DFT results

VZn7 (No. 225), Hf atom occupying a vanadium lattice site (Hf_V), 1-in-4 replacement; DFT-r2SCAN; lattice constant a 7.711 Å; mean distance from the doped site to its 12 nearest neighbours 2.806 Å; change in volume per atom 2.849 %